Simulation summary

AlB2-type calcium disilicide (space group P6/mmm)
functional: WC
density of states N(E) averaged over approximately EF ± 0.2 eV: 0.516 states/eV per atom

monoclinic VMnAg5 (space group Cm), under +3.38% shear between [010] and [001]
functional: GGA-PBE
remark: not the ground state
density of states N(E) averaged over approximately EF ± 0.2 eV: 0.755 states/eV per atom
spin polarization ratio near the Fermi energy: 48.22 %
largest atomic spin magnetic moment: 4.116 μB

rock-salt HfN (space group Fm-3m)
functional: rSCAN
density of states N(E) averaged over approximately EF ± 0.2 eV: 0.295 states/eV per atom
Fermi-surface average of vF: 11.16 10⁵ m/s

orthorhombic Ni2InSb (space group Pmn21), -1.5% axial strain in the [001] direction
functional: GGA-PBEsol
density of states N(E) averaged over approximately EF ± 0.2 eV: 0.415 states/eV per atom
E_strain: 0.662 meV/atom
uniaxial stress σ (positive in tension): -0.676 GPa

rhombohedral AgGaSSe (space group R3m), at the lattice parameters of InGaSSe
functional: PBE+D3(BJ)
density of states N(E) averaged over approximately EF ± 0.2 eV: 0.823 states/eV per atom
Fermi-surface average of vF: 3.361 10⁵ m/s

SrHfTe6, isolated sheet
functional: r²SCAN
density of states N(E) averaged over approximately EF ± 0.2 eV: 0.340 states/eV per atom

orthorhombic TaNb4N5 (space group Amm2), +0.8% biaxial strain parallel to (010)
functional: GGA-PBEsol
density of states N(E) averaged over approximately EF ± 0.2 eV: 0.095 states/eV per atom
E_strain: 3.019 meV/atom
average of the two in-plane principal stresses (tension taken as positive): 5.802 GPa

orthorhombic InAlAsN (space group Pmm2), +1.5% biaxial strain in (001), no Poisson relaxation
functional: PBE+D3
remark: doubtful: the k-mesh, or the interpolation on it, may be too coarse
density of states N(E) averaged over approximately EF ± 0.2 eV: 0.278 states/eV per atom

LiBi (space group P4/mmm), at 4 GPa
functional: PBE+D3
remark: doubtful
density of states N(E) averaged over approximately EF ± 0.2 eV: 0.307 states/eV per atom

cubic La2NiMnS6 (space group Fm-3m), at 2.5 GPa
functional: GGA-PBEsol
density of states N(E) averaged over approximately EF ± 0.2 eV: 0.327 states/eV per atom
spin polarization ratio near the Fermi energy: -12.67 %
largest atomic spin magnetic moment: 2.833 μB

TiSnS2Se2, sheet
functional: LDA
density of states N(E) averaged over approximately EF ± 0.2 eV: 0.161 states/eV per atom

tetragonal TiVCN (space group P4/mmm), +3% axial strain in the [001] direction
functional: GGA-PBEsol
density of states N(E) averaged over approximately EF ± 0.2 eV: 0.548 states/eV per atom
Fermi-surface average of vF: 4.740 10⁵ m/s
uniaxial stress σ (positive in tension): 16.96 GPa